First-principles data

AsGa, silicon replacing gallium adjacent to the hydrogen interstitial, charge +1, spin 1/2, about C3v symmetry, nucleus: As with 4 Ga at 2.43 to 2.46 Å, 3.66 Å from the atom with the most spin, mean of 3 alike by hybrid DFT (HSE06) (remark: this charge is never the stable one) → ⁷⁵As nuclear quadrupole coupling constant -7.43 MHz, electric field gradient asymmetry parameter 0.22, Voronoi spin population of the atom 0.021 electrons, PAW-sphere s spin population of the atom 0.002 electrons, atomic p spin population ρp (PAW sphere) 0.009 electrons, Nd↑ − Nd↓ in the atom's PAW sphere 0.001 electrons